DFT results

When CuSiSO2 (space group Pmc2_1, #26) (at 2 GPa) is calculated with rVV10, the DOS within ~0.2 eV of E_F is 0.342 states/eV per atom and the spin polarization ratio near the Fermi energy is -54.07 %.

When InAl2NAs2 (space group Imm2) (-2.25% biaxial strain in the (100) plane) is calculated with BLYP, the atomic volume is 20.8 Å^3/atom.